Simulation summary

crystal	space group	case	functional	calculated band gap [eV]	measured
Cs3TeH	Pm-3m	-	RS-DDH	3.60	-
ilmenite-type NbNaO3	-	-2% (0001) biaxial strain	BLYP	4.21	unstrained NbNaO3 (orthorhombic perovskite, Pbcm): band gap = 3.45 eV
B7N4P3	I-4m2	at a pressure of 1.5 GPa	HSE	1.61	-
rubidium palladium sulfide (Rb2PdS2)	Immm	-	GGA-PBEsol	1.05	-
Sn2S3Se	Pm	-	TPSS	1.14	-
Zr-V-W compound ZrV4W	F-43m	-	LDA	0.00	-
BN	Fmm2	shear strain of +2.25% between the [001] and [100] directions	rVV10	3.40	unstrained BN (phase not stated): band gap = 6.4 eV (300 K, indirect)
YNaAs2O7	C2	uniaxial strain ∥ [100]: -1%	DSH	8.18	-
magnesium mercury telluride (MgHgTe2)	P3m1	at a pressure of 1 GPa	HSEsol	0.98	-
Pb5Se4Te	R3m	-	HSE	1.48	-
strontium silver phosphide (Sr2AgP)	R-3m	-	GGA-PBEsol	0.50	-
Mg2Na2SbP	P4mm	SL with (m, n) = (1, 1)	HSE	1.47	-